Formula; System; Theory; Remark; Result
antiparallel bilayer of H-WTe2 sliding from AbA BaB to AbA CbC stacking; sites lettered from the bottom, anions in capitals; optB86b-vdW; "not checked against measurements; sensitive to the choice of valence shells"; "interlayer binding energy for AbA BaB stacking 26.06 meV Å⁻²; activation energy for sliding away from AbA BaB stacking 49.63 meV per unit cell; activation energy per unit area for sliding away from the AbA BaB registry 4.607 meV Å⁻²; barrier to interlayer slip out of AbA CbC stacking 2.09 meV per unit cell; max. interlayer shear stress (initial stacking AbA BaB) 839 MPa"
bilayer of GaSe-type Ga2SSe (Se-Ga-Ga-S from the bottom) on HfS2 sliding from AbC AbbA to AbC BccB stacking; sites lettered from the bottom, anions in capitals, strained to a common lattice; r²SCAN+rVV10; not checked against measurements; "interlayer binding energy (in AbC AbbA stacking) 16.28 meV/Å²; ΔE_slide out of AbC AbbA stacking 16.80 meV per unit cell; activation energy for interlayer sliding per unit area from AbC AbbA stacking 1.459 meV Å⁻²; sliding energy barrier per cell from AbC BccB stacking 8.28 meV per unit cell"
single GaSe sheet placed on a single polar sheet of CuBiP2Se6; √3×√3 on 1×1 cells, rotated by 30°, the polar layer strained to fit, the polar layer's dipole away from GaSe, which lies on its side without the Cu; r²SCAN+rVV10; not checked against measurements; "Eb 15.38 meV Å⁻²; d_int (distance between the layers' facing atomic planes) 3.290 Å; electric potential of the vacuum above relative to the vacuum below -0.308 V; interlayer electron transfer (polar layer → GaSe) 0.83 ×10¹² cm⁻²"
monolayer H-WTe2 on a polar monolayer of CuInP2S6; √3×√3 on 1×1 cells, rotated by 30°, the polar layer strained to fit, the polar layer's dipole towards H-WTe2, which lies on its side with the Cu; r²SCAN+rVV10; not checked against measurements; "Eb 20.19 meV Å⁻²; d_int (distance between the layers' facing atomic planes) 3.370 Å; electric potential of the vacuum above relative to the vacuum below 0.619 V; electron transfer from the polar layer to H-WTe2 -2.66 ×10¹² cm⁻²"
parallel two-layer stack of PtS2 on HfS2 during interlayer slip from the AbC AbC state to the AbC BcA state; sites lettered from the bottom, anions in capitals, strained to a common lattice; rev-vdW-DF2; "not checked against measurements; this method probably binds layers somewhat too strongly"; "AbC AbC-stacked interlayer binding energy 20.40 meV Å⁻²; ΔE_slide out of AbC AbC stacking 35.07 meV per unit cell; area-normalised sliding barrier from the AbC AbC stacking 3.160 meV Å⁻²; sliding barrier out of AbC BcA stacking 5.91 meV per unit cell"
antiparallel bilayer MgBr2 sliding from AbC AcB to AbC BaC stacking; sites lettered from the bottom, anions in capitals; LDA; "not checked against measurements; the LDA lacks long-range dispersion"; Eb 6.95 meV Å⁻²
a parallel bilayer of PtS2 sliding from AbC AbC to AbC BcA stacking; sites lettered from the bottom, anions in capitals; optB86b-vdW; "not checked against measurements; this method probably binds layers somewhat too strongly"; "AbC AbC-stacked interlayer binding energy 25.23 meV Å⁻²; ΔE_slide out of AbC AbC stacking 52.25 meV per unit cell; area-normalised sliding barrier from the AbC AbC stacking 4.804 meV Å⁻²; sliding barrier out of AbC BcA stacking 7.98 meV per unit cell"
a bilayer of GaSe-type GaInS2 (S-Ga-In-S from the bottom) on SnSe2 sliding from AbC AbbA to AbC BccB stacking; sites lettered from the bottom, anions in capitals, strained to a common lattice; r²SCAN+rVV10; not checked against measurements; "interlayer binding energy (in AbC AbbA stacking) 15.41 meV/Å²; ΔE_slide out of AbC AbbA stacking 16.54 meV per unit cell; activation energy for interlayer sliding per unit area from AbC AbbA stacking 1.352 meV Å⁻²; sliding energy barrier per cell from AbC BccB stacking 14.92 meV per unit cell"
heterobilayer of InSe stacked on polar α-In2Se3; 1×1 on 1×1 cells, the polar layer strained to fit, the polar layer's dipole towards InSe, which lies on its fourfold side; optB86b-vdW; "not checked against measurements; sensitive to the choice of valence shells"; "Eb 19.10 meV Å⁻²; d_int (distance between the layers' facing atomic planes) 2.960 Å"
3L-WS2 with the stacking sequence AbA CaC AcA; sites lettered from the bottom, anions in capitals; optB86b-vdW; "not checked against measurements; this method probably binds layers somewhat too strongly"; interlayer binding energy per interface 25.14 meV Å⁻²
bilayer of GaSe-type In2SSe (S-In-In-Se from the bottom) on InSe sliding from AbbA BaaB to AbbA CbbC stacking; sites lettered from the bottom, anions in capitals, strained to a common lattice; r²SCAN+rVV10; not checked against measurements; "interlayer binding energy (in AbbA BaaB stacking) 14.91 meV/Å²; per-cell sliding energy barrier out of AbbA BaaB stacking 20.58 meV per unit cell; sliding barrier per area (out of AbbA BaaB stacking) 1.511 meV/Å²; barrier to interlayer sliding starting from AbbA CbbC stacking 18.57 meV per unit cell; peak interlayer shear stress (out of AbbA BaaB stacking) 312 MPa"
4-layer-thick MoS2 sheet with an AbA-BcB-CaC-AbA stacking arrangement; sites lettered from the bottom, anions in capitals; optB86b-vdW; "not checked against measurements; this method probably binds layers somewhat too strongly"; interlayer binding energy per interface 25.22 meV Å⁻²